Calculations on Ti4Fe2O (Fd-3m) with r2SCAN meta-GGA (remark: metallic, and in good metals electrons carry most of the heat) yield a bulk over shear modulus of 1.50, a longitudinal sound speed of 7.17 km/s, a transverse sound speed of 4.26 km/s, a mean sound speed of 4.72 km/s, a Debye temperature of 598 K and a minimum lattice thermal conductivity of 1.6 W/(m K).
With r2SCAN meta-GGA, we obtain for SnGeF6 (Fm-3m) a bulk over shear modulus of 3.76, a longitudinal sound speed of 4.79 km/s, a transverse sound speed of 2.12 km/s, a mean sound speed of 2.39 km/s, a Debye temperature of 270 K and a minimum lattice thermal conductivity of 0.72 W/(m K).